Simulation summary

- LaRhGe3 (I4mm), r2SCAN structure: HSE06 + Boltzmann transport with a constant relaxation time (remark: the same calculation in r2SCAN missed its lab check on Hall coefficients for a constant mean free path) ordinary RH (B ∥ a, B → 0, 295 K) 1.82 ×10⁻¹⁰ m³/C, normal Hall coefficient at 295 K in a weak magnetic field parallel to c (negative for n-type conduction) 5.02 ×10⁻¹⁰ m³/C, ordinary Hall coefficient R0 in the weak-field limit at 295 K, averaged over directions (negative for electron-like carriers) 2.89 ×10⁻¹⁰ m³/C
- the hcp Ru(0001) / 3 atomic planes of N-terminated rock-salt TiN(111) / hcp Ru(0001) junction, listed from the bottom up, matched at 9:7:9 surface cells, strained by up to 1.6%, each crystal's close-packed rows turned from the last one's by 19° then 19°: PBEsol + Landauer transport (remark: the same calculation in r2SCAN missed its lab check on sharp joins of pure metals; an idealized interface) Sharvin-corrected specific resistance 2.60 fΩ m², mean electron reflectivity 81.6 %, Landauer conductance per unit cross-sectional area 0.3134 ×10¹⁵ S/m²
- zirconium segregated at the Cu(111)∥Ru(0001) coincidence interface, A = 0.72 nm² per solute, coincidence lattice of 13:12 surface meshes, azimuthal rotation 16.1°, Ru strained by -2.7% and -2.7%: DFT (r2SCAN) (remark: not checked against measurements; an idealized interface, with no sites tried inside the Ru; the conductor would break within itself first) surface segregation energy, substitutional solute in bulk Cu to the Cu fracture surface, negative if bound -0.37 eV
- the aqueous conversion of [In(C7H6N2)(OH)(H2O)4]²⁺ (octahedral, singlet, ligand bound by 1 ring N, protonated at ring N) to [In(C7H6N2)(OH)(H2O)3]²⁺ (trigonal bipyramidal, singlet, ligand bound by 1 ring N, protonated at ring N), balanced by liquid water; ligand, in any protonation state: benzimidazole: PBE0-D3(BJ)/SMD//B3LYP-D4 with no outer waters (remark: not checked against measurements) standard Gibbs free energy change at 25 °C 13.8 kJ/mol
- reaction SnCl₄(PH₃)(g) + e⁻ → SnCl₃(PH₃)⁻(g, weakly bound fragment complex) + Cl(g): r2SCAN-D4//ωB97X-D3(BJ) (remark: not checked against measurements) 0 K thermochemical threshold energy -0.55 eV
- ilmenite-type CdTiO3, stress-free, space group R-3: HSE06 on r2SCAN+rVV10 geometries (remark: not checked against measurements; the ilmenite-type cell's phonons weren't tested) calculated bandgap 4.79 eV
- non-crystalline SiCN hydrogenated to 39 at.% H (cell formula Si₃₆N₂₂C₂₈H₅₄), reaction Si-C + H2 → Si-H + H-C of one molecule with one Si-C bond, at a representative 1.85 Å Si–C bond, attacked Si coordinated by 1 H, 1 N and 2 C, leaving C by 1 H and 3 Si at 106°, 110° and 116° to the bond: PBE0-D3(BJ) on r2SCAN+rVV10 geometries (remark: the glass is a bond-switching model) calculated Eg (Γ point, unreacted cell without the molecule) 5.67 eV, calculated HOMO–LUMO gap of the reactant-complex cell at Γ 5.67 eV, calculated zone-centre energy gap of the cell at the reaction's saddle point 5.49 eV, calculated cell bandgap at the Γ point after the reaction 5.66 eV
- t-Hf₀.₂₅Zr₀.₇₅O₂ (P42/nmc), zero stress, one Zr₂₄Hf₈O₆₄ special quasirandom structure (SQS): r2SCAN+rVV10 (remark: this method missed its lab check) mean strain-clamped static permittivity, electronic plus ionic 53.5, minimum principal static dielectric constant (clamped, constant strain) 17.9, middle principal static relative permittivity at fixed strain 70.6, highest principal static k value at fixed strain 72.1
- hydrogen segregated at the Mo(110)∥Ru(0001) coincidence interface, A = 1.05 nm² per solute, coincidence lattice of 15:16 surface meshes, azimuthal rotation 24.7°, Ru strained by 3% and 0.9%: RPBE (remark: the same calculation in r2SCAN missed its lab check; an idealized interface, with no sites tried inside the Ru) Rice-Wang change in work of separation per solute atom, solute on the Ru fracture surface (negative if embrittling) -0.73 eV
- gaseous C6F14⁺, doublet, cation of: perfluorohexane: ωB97X-D3(BJ) ZPE 2.098 eV
- the gas-phase reaction W(CO)5(py) → W(CO)5 + pyridine, py: pyridine: r2SCAN-D4//PBE0-D3(BJ) (remark: this method missed its lab check) bond strength as the dissociation enthalpy at T = 298 K 159.7 kJ/mol
- clean Cu(111) vs. amorphous SiO₂ with 4.1 OH/nm², initial uptake of (cyclopentadienyl)trimethoxohafnium after the inhibitor (dimethylamino)trimethylsilane (100 Pa; a layer with a one-molecule gap in each cell wherever it stays), precursor gas at 10 Pa: transition-state theory on rev-vdW-DF2//r2SCAN+rVV10 (no better than guessing on published processes) (remark: this method missed its lab check on sticking probabilities; first steps on ideal surfaces, not a film's selectivity; one patch of a glass that a learned potential made; the limits are for a further step that takes 1 s or no time; the slab has a lower form; this approach missed its lab check on selectivity; uptake on SiO2 is rough) lower bound on log10 of the ratio of uptake rates, Cu(111) to SiO₂, at 150 °C -3.5, lower bound on log10 of the ratio of uptake rates, Cu(111) to SiO₂, at 250 °C -4.7, upper limit of log10 of the uptake rate on Cu(111) over that on SiO₂ at 150 °C -2.3, upper limit of log10 of the uptake rate on Cu(111) over that on SiO₂ at 250 °C -1.7